Compound & Symmetry & Case & Functional & Remark & Result \\
\hline
L12 VPd$_3$ & - & under uniaxial strain of +2.25% in the [111] direction & r²SCAN & not the ground state; doubtful & density of states within about 0.2 eV of the Fermi energy 0.880 states/eV per atom; spin polarization near E$_F$ 57.80 %; energy relative to the unstrained structure 6.486 meV atom⁻¹; longitudinal stress in uniaxial tension (+) or compression (−) 6.001 GPa \\
BaSbAs & P3m1, No. 156 & - & r²SCAN+D3(BJ) & - & density of states within about 0.2 eV of the Fermi energy 0.190 states/eV per atom \\